Computed values

Task: estimate the HSE06 result for C on O's site with added H near the interface of amorphous Al2O3 on β-Ga2O3(-201) (3.4 Å into the β-Ga2O3 from interface 1) (remark: one site in one model; this method missed its lab check).
Answer: ε(+1/-1) above the β-Ga2O3 valence band maximum 2.76 eV

Task: estimate the HISS result for a near-interface O vacancy complexed with 2 F atoms at a-SiO2/β-Ga2O3(-201) (1.0 Å into the β-Ga2O3 from interface 1) (remark: one site in one model; the same calculation in HSE06 missed its lab check).
Answer: ε(+1/0) above the β-Ga2O3 valence band maximum 1.51 eV